Sn substituting for Ga in Ga2AlAs3 in I-4m2 (under -1.2% of biaxial strain in the (001) plane, 1 in 10) was studied in DFT (LDA), where its calculated max. energy gap near E_F equals 0.534 eV and its calculated HOMO-LUMO gap equals 0.000 eV. Within BEEF-vdW, Bi substituting for Al (site 1 of 2) in D022 VAl3 in I4/mmm (1 in 27) (remark: doubtful: the average over energy may be far from the value at the Fermi level itself, and can even change the other way) is found to have a density of electronic states g(E) within roughly 0.4 eV on either side of the Fermi level of 0.444 states/eV per atom. A neutral K-on-Fr antisite in Fr2KYBr6 in Fm-3m (40-atom cell, from the pure elements) was studied in DFT-r2SCAN, where its energy of formation equals 0.6 eV. Within DFT-HSE06, a (112̄0)-oriented Co₃Fe surface in R3̄m (4.9 Å film) is found to have a density of electronic states g(E) within roughly 0.2 eV on either side of the Fermi level of 0.195 states/eV per atom, an electron spin polarization in an energy window around E_F of 41.54 % and a highest spin moment of any atom of 3.373 μ_B. B substituting for Al (site 3 of 5) in InGa2Al5P8 in Pm (1 in 10) was studied in r²SCAN+D3(BJ)-ATM+SOC, where its substitution energy E_sub equals 1.9 eV. AgLaPt₄ in F4̄3m was studied in HISS, where its density of electronic states g(E) within roughly 0.4 eV on either side of the Fermi level equals 0.468 states/eV per atom. GeLa₂Pd₂ in P4/mbm was studied in vdW-DF3-opt1 (remark: doubtful: it includes the strain energy of another functional's geometry), where its ΔH_f equals -0.8 eV atom⁻¹. Within DFT-PBEsol, a (111)-oriented La₆NiSn₂ surface in Fm3̄m (17.6 Å film) is found to have a surface energy σ of 0.7 J m⁻². Within rVV10, Ge substituting for Sb in Sn2Sb2Se5 in P-3m1 (1 in 8) is found to have a substitution energy E_sub of 0.1 eV. Within HISS, the (110) surface of Co3Ni2Si5 in P4/mmm (7.9 Å film) is found to have a calculated bandgap of 0.0 eV. Within HSEsol, the (10-10) surface of Ca3Pt2In3 in P-62m (12.7 Å film) (remark: doubtful) is found to have a density of electronic states g(E) within roughly 0.2 eV on either side of the Fermi level of 0.438 states/eV per atom. The (010) surface of BaCu2Te2 in Pnma (6.6 Å film) was studied in DFT-PBEsol, where its surface energy σ equals 0.5 J m⁻². I substituting for S (site 1 of 6) in Zn4S3Se in Cm (1 in 12) was studied in WC (remark: doubtful: it includes the strain energy of another functional's geometry), where its substitution energy E_sub equals 2.5 eV. P substituting for O (site 2 of 2) in BeH2O2 in P212121 (1 in 16) was studied in MS-B86bl, where its net spin magnetization integrated over the cell equals 1 μ_B. Within MACE-MPA-0 (machine-learned potential), Mg substituting for Nb in beta-Nb2C in P-31m (1 in 18) is found to have a substitution energy E_sub of 1.5 eV. Within r²SCAN+rVV10, Ag2CrBr6 in R-3 is found to have a density of electronic states g(E) within roughly 0.2 eV on either side of the Fermi level of 0.775 states/eV per atom, an electron spin polarization in an energy window around E_F of 57.72 % and a highest spin moment of any atom of 3.039 μ_B. Within vdW-DF3-opt1, AlCoHfRu in Imm2 is found to have a density of electronic states g(E) within roughly 0.4 eV on either side of the Fermi level of 0.234 states/eV per atom. Within TASK, the (11-20) surface of Ti2Ni3Cu in P-3m1 (8.3 Å film) is found to have an electron work function of 3.9 eV. A neutral Pd vacancy (site 6 of 7) in Pt3Pd13 in Amm2 (32-atom cell, Pt-rich) was studied in PET-OMat-S (machine-learned potential), where its energy of formation equals 1.0 eV. Within r²SCAN+rVV10, neutral antisite gallium on the arsenic sublattice (GaAs) (site 2 of 4) in As₆GaIn₇P₂ in Pmm2 (32-atom cell) (remark: doubtful: the moment doesn't fit the electron count, so bands are partly filled on this k-mesh) is found to have a net spin magnetization integrated over the cell of 0.602 μ_B and a highest spin moment of any atom of 0.106 μ_B. Within DFT-PBEsol, Sc4CoNi3 in P4/mmm is found to have a density of electronic states g(E) within roughly 0.4 eV on either side of the Fermi level of 0.663 states/eV per atom, an electron spin polarization in an energy window around E_F of 1.89 % and a highest spin moment of any atom of 0.439 μ_B. Within r²SCAN-L, NiV₅ in Cmmm is found to have a density of electronic states g(E) within roughly 0.4 eV on either side of the Fermi level of 1.228 states/eV per atom. NiTaO4 in I41md was studied in mBEEF, where its calculated max. energy gap near E_F equals 0.737 eV and its calculated HOMO-LUMO gap equals 0.737 eV. AgHfPt₆ in P4/mmm was studied in SCAN+rVV10, where its density of electronic states g(E) within roughly 0.4 eV on either side of the Fermi level equals 0.720 states/eV per atom.